compound, symmetry, system, theory, remark, average electron effective mass [m0]
Ag2CdZn3Ga2S8, P1, -1.5% uniaxial strain along [010], r2SCAN meta-GGA, -, 0.19
C12H12N2Te2, P-1, -, r2SCAN+D3(BJ), -, 1.24
Bi2S2Se, Immm, -, revTPSS, doubtful, 0.18
CBrN, P4/nmm, -, OFR2, -, 0.74
C6H4ClNO2, P-1, -, HISS, -, 1.50
K2Na4I5Cl, C2/m, -, WC, -, 0.32
ordered CaSe0.8Te0.2, I4/m, -, TASK, doubtful, 0.41
BiLaMg2O6, R3, -, r2SCAN meta-GGA, -, 0.54